{"compound": "YCu4Si3", "space_group": "P4/mmm", "system": "(112) surface", "method": "r²SCAN", "surface energy per unit area [J m⁻²]": 1.41}
{"compound": "orthorhombic Li2AgPS4", "space_group": "Pmn21", "method": "r²SCAN", "calculated density [g/cm3]": 2.90, "decomposition energy (negative if stable) [meV per atom]": -5, "cohesive energy [eV per atom]": 3.47}
{"compound": "rhombohedral Lu6WO12", "space_group": "R-3", "method": "HSE", "E_form [eV per atom]": -3.40}
{"compound": "tetragonal CuIn5S8", "space_group": "P-42m", "method": "r²SCAN", "E_form [eV per atom]": -0.70}